Simulation summary

1. B in place of one Si atom 4.5 Å below the Si-terminated hexagonal MoSi2(10-11) surface: rev-vdW-DF2 (remark: this method missed its lab check on pure metals) substitution energy of B for Si (B referenced to gas-phase BH3 minus 3/2 H2, Si to solid Si) 0.35 eV
2. bixbyite dysprosium oxide, point defect Cu_i: DFT-HSE06 (remark: a lower state may be missing; the carriers may be the host's own; a charge may not be stable; a further charge may be stable; this method missed its lab check) most positive stable charge state 3 e
3. surface reaction BHN(C(CH3)(NCH3))(CH3)(ads) → Me-amd(ads) + BH(ads) on Ru(0001), Me-amd: N,N'-dimethylacetamidinate: harmonic transition-state theory on rev-vdW-DF2 (remark: this method missed its lab check on barriers) log10(k1/s⁻¹), forward step, T = 200 °C 2.5, log10(k1/s⁻¹), forward step, T = 300 °C 4.6, log10(k1/s⁻¹), forward step, T = 400 °C 6.1, log10 of the reverse rate constant in s⁻¹ at 300 °C, per site at unit coverages 8.6
4. hexagonal TiB2 (titanium diboride) (space group P6/mmm), hydrogen interstitial migration, no tunneling, in the slowest direction, along [001]: r2SCAN+rVV10 + harmonic transition-state theory on rescaled r2SCAN geometries and vibrations (remark: not checked against measurements) log10 of the diffusion coefficient in m²/s at 100 °C -27.5, log10 of the diffusion coefficient in m²/s at 400 °C -17.8, log10 of the diffusion coefficient in m²/s at 800 °C -13.4, activation energy for diffusion from the Arrhenius slope at 400 °C 1.61 eV, base-10 logarithm of the Arrhenius prefactor for diffusion in m²/s at 400 °C -5.8
5. SiO2 (amorphous, Si:OH = 6:1, model formula Si36O75H6), reaction Si-OH + H2 → Si-H + H2O of one molecule with one Si-OH bond, at one 1.6 Å bond picked for a low product, with the attacked Si bonded to 4 O, and the leaving O to 1 H and 1 Si at an angle of 118° to the bond: r2SCAN+rVV10 (remark: the glass is a bond-switching model) ZPVE contribution to the reactant-complex energy (w.r.t. the infinitely separated molecule and glass) 0.03 eV, change in zero-point energy on reaction, from the free gas and the empty glass to the reacted glass and the free by-product 0.15 eV
6. isolated neutral F–Y diatomic system, lowest electronic state found, positive if the Y end is positive: scalar-relativistic r2SCAN dipole moment at a separation of 0.45 Å 3.15 D, dipole moment at a separation of 0.5 Å 3.08 D, dipole moment at a separation of 0.6 Å 2.19 D, dipole moment at a separation of 0.7 Å 0.15 D, dipole moment at a separation of 0.8 Å -2.28 D, dipole moment at a separation of 0.9 Å -2.97 D
7. tetragonal (P42/nmc) HfO2 with Zr on 50% of the cation sites, the dopants occupying adjacent cation planes in turn, normal to the b axis of the polar phase, stress-free, Hf16Zr16O64 cell: r2SCAN+rVV10 (remark: this method missed its lab check) energy referenced to the polar Pca21 structure 54.4 meV per formula unit
8. gas-phase reaction Ge(OMe)4 → GeH(OMe)3 + HCHO: transition-state theory on ωB97M-V//PBE0-D3(BJ) (remark: not checked against measurements) common logarithm of the unimolecular rate coefficient in the high-pressure limit (s⁻¹), 200 °C -16.8, common logarithm of the unimolecular rate coefficient in the high-pressure limit (s⁻¹), 300 °C -11.5, common logarithm of the unimolecular rate coefficient in the high-pressure limit (s⁻¹), 400 °C -7.7
9. the reaction CH3CH(CH2)CH3* → CH3C(CH2)CH3* + H* on Al/Sc-terminated Al3Sc(111): optB88-vdW//rev-vdW-DF2 (remark: not checked against measurements) ΔE_rxn (species adsorbed separately) 0.13 eV
10. As2Se3 (amorphous), reaction As-Se + H2O → As-OH + H-Se of one molecule with one As-Se bond, at one 2.4 Å bond picked as typical, with the attacked As bonded to 3 Se, and the leaving Se to 1 Se and 1 As at an angle of 97° to the bond, in the product: r2SCAN+rVV10 (remark: a learned potential made the glass) As···Se separation of the attacked centre and the leaving atom 3.15 Å, As···O separation of the attacked centre and the guest molecule's O 1.81 Å, O(molecule)–H(transferred) distance 3.15 Å, distance of the transferred hydrogen atom from the leaving selenium atom 1.48 Å
11. BuSH adsorbed on bare NiSi(010), in the setting Pnma, whose b is the shortest axis, coverage 0.89 per nm², reacted: split into C4H9S (on Si) and H (on Si), 1 S-H bond opened: vdW-DF2 (remark: not checked against measurements; the thin slab distorts; the surface is metastable, as it has a lower form; other products may be lower) reactive adsorption energy relative to the gas-phase molecule (negative = exothermic) -1.69 eV
12. BCl3 on an otherwise clean Mo(110) surface, coverage 0.89 per nm², intact: r2SCAN+rVV10 (remark: at best metastable, as a reacted form is lower in r2SCAN+rVV10) length of the shortest adsorbate-to-surface B-Mo bond 2.36 Å, length of the shortest adsorbate-to-surface Cl-Mo bond 2.55 Å, largest change in B-Cl bond length on adsorption 0.153 Å
13. HCO adsorbed on Si-terminated TaSi2(10-12): optB88-vdW//rev-vdW-DF2 (remark: the same calculation in rev-vdW-DF2 missed its lab check) ΔEf (vs. CH4(g), H2O(g), H2(g)) 1.05 eV
14. amorphous oxide with a metal composition of In:Ga:Zn = 1:4:1, Zn atom (neighbours O at 1.95, 2.02, 2.03, 2.10 and 2.33 Å; nearest metal Ga at 2.80 Å), defect-free, quenched sample 2: DFT-r2SCAN (remark: not checked against measurements; a learned potential made the glass) Zn 1s binding energy shift in the initial-state approximation, relative to the Zn mean in the pristine film 0.08 eV
15. β-Si3N4(0001) with 6.0 NH2 and 6.0 NH per nm², surface N atom (bonded to 2 H and Si, and to In of the adsorbate; donating an H bond to N; level with the adsorbate-free surface's top heavy atom; one of 2 alike) beside the adsorbed product of the step N-InMe2* + NH3 → N-InMe(NH2)* + CH4 (earlier: InMe3 binds at N-H and loses Me as CH4), coverage 0.67 per nm²: HSE06 ΔSCF on r2SCAN+rVV10 geometries (remark: its lab check passed, but had no case like this; the product may have lower forms) N 1s XPS binding energy referred to the vacuum level of the surface before adsorption and calibrated to a single measured peak 402.75 eV, ΔBE(N 1s) vs. the substrate peak 2.31 eV
16. bare Cu(111), F atom (bonded to C; F-C 1.36 Å; one of 4 alike) of intact adsorbed hexafluorobutadiene, coverage 1.14 per nm²: PBEsol ΔSCF on r2SCAN+rVV10 geometries (remark: not checked against measurements) F 1s binding energy shift relative to F bonded to C in gas-phase C4F6 (1.31 Å from its heavy neighbor), with the adsorbate-free surface's work function added -3.96 eV
17. baddeleyite-type (P21/c) Hf0.75Zr0.25O2 with 1.56% of O sites left empty and no charge compensation of the vacancies, stress-free, one quasi-random Hf24Zr8O63 cell: r2SCAN+rVV10 effective coordination number around Hf 6.7, d_mean(Hf), bond length 2.126 Å, effective coordination number around Zr 6.4, d_mean(Zr), bond length 2.135 Å, effective coordination number around O 3.4, d_mean(O), bond length 2.129 Å
18. amorphous Ga-Zn mixed oxide with a molar Ga-to-Zn ratio of 5:1, O atom (bonded to 2 Ga and 1 Zn at 1.85 to 2.01 Å), defect-free, quenched sample 2: LAK on r2SCAN geometries (remark: such values missed their lab check; a learned potential made the glass) C_Q(¹⁷O) 5.08 MHz
19. H-covered Si(110) with one adatom bound to each topmost Si, etch step (*Si)(*SiH)2SiH + NH3(g) → (*SiH)2SiH(NH2) + *SiH (NH3 breaking the Si-Si back bond), 1.25 nm² cell: r2SCAN+rVV10 (remark: this method missed its lab check on barriers) barrier height ΔE‡ above the adsorbed pre-reaction complex 1.11 eV, transition state energy ETS referenced to the free reactants 0.97 eV, ΔE‡_rev 0.76 eV, Ea,overall (largest value of later-state energy minus earlier-state energy) 1.11 eV
20. cubic yttrium oxide, point defect V_O, charge -1, spin 1/2, about C1 symmetry, nucleus: O with 4 Y at 2.21 to 2.29 Å, 4.54 Å from the atom with the most spin: r2SCAN on HSE06 geometries ∫(ρ↑ − ρ↓) dV over the atom's Voronoi cell 0.048 electrons
21. c-indium oxide, erbium atom occupying an indium lattice site, 1 × 10²⁰ cm⁻³ neutral defects on C2 indium sites: r2SCAN + T-matrix and Boltzmann transport (remark: this method missed its lab check) phonon thermal conductivity at 200 K 21.6 W m⁻¹ K⁻¹, phonon thermal conductivity at 400 K 9.36 W m⁻¹ K⁻¹, phonon thermal conductivity at 600 K 6.22 W m⁻¹ K⁻¹
22. dissociative electron capture by gaseous SnHF to give SnF⁻ and atomic hydrogen: r2SCAN-D4//ωB97X-D3(BJ) (remark: not checked against measurements) thermochemical reaction threshold ΔE(0 K) 1.27 eV
23. a-HfO2 with an OH site density of 6.7 sites/nm², reaction C11H19O2* + H* → Hthd at a full inhibitor layer of 2,2,6,6-tetramethyl-3,5-heptanedione (enol) (bound by Hthd + OH* → C11H19O2* + H2O; 1.7 per nm²), 1.19 nm² cell: transition-state theory on rev-vdW-DF2//r2SCAN+rVV10 (remark: r2SCAN+rVV10 missed its lab check on layers' densities and losses; one patch of a glass that a learned potential made) activation energy of the forward reaction from the local Arrhenius slope at 250 °C 1.16 eV, common logarithm of the forward-reaction rate coefficient in s⁻¹ at 250 °C 1.8, log kb (base 10, backward reaction, s⁻¹) at 250 °C 10.8, Ea,des of the gaseous product at 250 °C (Arrhenius) 0.71 eV, common logarithm of k_des in s⁻¹ for the volatile product at 250 °C 11.7
24. a-InGaZnO4, O atom (neighbours Ga at 1.86 Å (which has 4 O), Zn at 2.02 Å (4 O), In at 2.19 Å (5 O), In at 2.26 Å (6 O); 2.57 Å from the defect) at an O vacancy (charge 0; the missing O was bonded to 2 In, 1 Ga and 1 Zn; nearest metals In at 2.1 Å, Zn at 2.2 Å, In at 2.3 Å, Ga at 2.4 Å and Zn at 3.3 Å), 1 eV broadening, energy scale calibrated to ZnO's measured peak: r2SCAN with half a core hole (remark: such values missed their lab check; a learned potential made the glass) rising-edge energy at 0.25 Mb in the O K-edge absorption spectrum 531.97 eV, spectral centroid Ec of the oxygen K-edge absorption in the range 528 to 548 eV 538.76 eV, energy of the 1st of 3 peaks in the oxygen K-edge X-ray absorption spectrum 534.6 eV, O K-edge NEXAFS peak energy (2nd peak out of 3) 536.5 eV, O K-edge absorption peak energy (3rd of 3 peaks) 538.9 eV
25. N_O defect in a-In-Ga-O (In/Ga = 2/1), at an O site originally bonded to Ga at 1.81 Å, In at 2.14 Å, In at 2.28 Å: DFT-r2SCAN (remark: a learned potential made the glass; not checked against measurements, and a related check on crystals missed; the RPA puts such levels lower in energy; one site in one model) E_CBM - E(+1/-1) 0.49 eV
26. wurtzite AlN with Ca on 25% of the cation sites and Ge on 25% of the cation sites, stress-free, one quasi-random Al24Ca12Ge12N48 cell, single domain: DFT (LDA) (remark: not checked against measurements) second-order elastic constant C11 256 GPa, second-order elastic constant C12 124 GPa, second-order elastic constant C13 108 GPa, second-order elastic constant C33 244 GPa, second-order elastic constant C44 77 GPa
27. conversion of Rh(acac)(CO) to RhH(acac)(OH)(CO) by vapor-phase oxidative addition of H2O, acac: acetylacetonate: transition-state theory with Eckart tunneling on PW6B95-D3(BJ)//ωB97X-D3(BJ) (remark: the same calculation in ωB97M-V missed its lab check on rates; may be far slower at low pressure) decadic logarithm of the reaction rate constant in cm³ per molecule per second at 100 °C in the high-pressure limit -16.6, decadic logarithm of the reaction rate constant in cm³ per molecule per second at 200 °C in the high-pressure limit -16.0, decadic logarithm of the reaction rate constant in cm³ per molecule per second at 300 °C in the high-pressure limit -15.6, decadic logarithm of the reaction rate constant in cm³ per molecule per second at 400 °C in the high-pressure limit -15.3
28. Hf0.5Zr0.5O2 in the tetragonal P42/nmc phase with 6.25% cerium substitution on the cation sublattice, stress-free, one quasi-random Hf15Zr15Ce2O64 cell: DFT-r2SCAN (remark: the same calculation in r2SCAN+rVV10 missed its lab check) energy referenced to the polar Pca21 structure 45.6 meV per formula unit
29. tetragonal WSi2 (tungsten disilicide) (space group I4/mmm), (101) slab, outer planes as cut: Si/Si/W/Si at depths of 0.0/1.0/2.0/3.0 Å, axes: 3.2 × 3.2 × 7.9 Å: r2SCAN+rVV10//rev-vdW-DF2 (remark: not checked against measurements) workfunction 5.8 eV; vs experiment: WSi2 (I4/mmm): work function = 4.7 eV (300 K)
30. one Hf atom on free-standing graphene with a divacancy rebuilt as three pentagons and three heptagons: HSE06+rVV10 on r2SCAN+rVV10 geometries (remark: the same calculation in r2SCAN+rVV10 missed its lab check) binding energy at the most stable site, relative to the free atom (positive = bound) 4.25 eV, transition-state energy for penetration relative to the free atom -0.42 eV, energy of the lowest-energy site referenced to the adatom on the pristine sheet -2.63 eV, energy relative to an adatom on the pristine sheet at the transition state for passing through 1.21 eV
31. B2 MgAg (space group Pm-3m): r2SCAN + Boltzmann transport (remark: this method missed its lab check) EMFP at 295 K (ρλ product / phonon-limited resistivity) 25.2 nm, current-weighted electron MFP at 295 K 26.5 nm
32. gas-phase reaction VF → V + F: ωB97M(2)//PBE0-D3(BJ) (remark: a ground state's spin is unsure) bond dissociation enthalpy (BDE) at 298 K 539.5 kJ/mol